Calculated properties

r2SCAN run on C4H14Cl2CoN2O6 (P2_1/c) finished: largest on-site spin moment = 2.645 μB
AM05+U run on GdBi2O4Cl (P4/mmm) finished: largest on-site spin moment = 6.859 μB
MS2 run on SrBiFeSnO6 (R3), on the lattice of SrBiFeTiO6 finished: largest on-site spin moment = 0.972 μB
r²SCAN+D3(BJ) run on C8H5NiS5 (P2_1) finished: largest on-site spin moment = 0.448 μB